According to r2SCAN meta-GGA, an O atom (bonded to 2 In and 2 Zn at 2.00 to 2.25 Å) in a-InGaZnO4 (cooling rate 3 K/ps) (defect-free, quenched sample 5) (remark: such values missed their lab check; a learned potential made the glass) has a NQCC C_Q for ¹⁷O of 2.54 MHz and a quadrupolar asymmetry parameter ηQ of 0.75.